r2SCAN ΔSCF on r2SCAN+rVV10 geometries run on pristine (010) facet of β-phase Ga₂O₃, surface Ga atom (bonded to 5 O; 1.6 Å below the adsorbate-free surface's top heavy atom) beside reacted SiH(NMe2)3 (split into C4H12N2Si (on Ga and O), H (on Ga) and C2H6N (on Ga)), coverage 0.73 per nm² (remark: its lab check passed, but had no case like this; the surface is metastable, as it has a lower form; its calibration, in a metal, may not carry over; other products may be lower) finished: Ga 2p3/2 core-level binding energy (CLBE, from the surface's pre-adsorption vacuum level, aligned to one measured peak) = 1123.09 eV